* α-quartz SiO2 (P3221), vacancy of O next to a vacancy of O, charge +1, spin 1/2, about C1 symmetry, nucleus: O with 2 Si at 1.61 to 1.62 Å, 3.41 Å from the atom with the most spin: HSE06 (remark: this charge is never the stable one) p contribution to the site's PAW-sphere spin magnetisation 0.005 electrons
* baddeleyite-type hafnium oxide, V(O), charge +1, spin 1/2, on the O site with 3 Hf at a mean 2.08 Å, about C1 symmetry, nucleus: O with 3 Hf at 2.05 to 2.11 Å, 3.65 Å from the atom with the most spin: HSE06 p contribution to the site's PAW-sphere spin magnetisation 0.013 electrons